DFT results

Ba3SrIrO6 (space group R-3c, No. 167) | r²SCAN shifted to the HSE06 gap | index of refraction at 589 nm for light polarized perpendicular to the c-axis: 1.84 | c-axis refractive index at 589 nm: 1.98